First-principles data

gas-phase dissociative ionization e⁻ + GaCl2(StBu) → GaCl(StBu)⁺ + Cl + 2 e⁻ by r2SCAN-D4//ωB97X-D3(BJ) (remark: not checked against measurements) => minimum energy thermochemically required for the reaction at 0 K 11.23 eV